DFT results

HSE06 run on Cr3Mn3O8 (space group C2/m), neutral O vacancy defect (VO) (site 2 of 3), 28-atom host supercell, chemical potentials taken from the elemental phases (remark: not the ground state) finished: ΔE_f = 5.12 eV
r²SCAN run on Ga2AlB3As6 (space group Cm), neutral native B interstitial (B_i), 48-atom host supercell, chemical potentials taken from the elemental phases finished: ΔE_f = 2.85 eV
r2SCAN+SOC run on Au2CuZn4 (space group R-3m), neutral Zn vacancy (13-fold site), 28-atom cell, from the pure elements finished: ΔE_f = 0.90 eV
r²SCAN run on ZrAg3S4 (space group P-43m), neutral S vacancy defect (VS), 32-atom host supercell, chemical potentials taken from the elemental phases finished: ΔE_f = 1.26 eV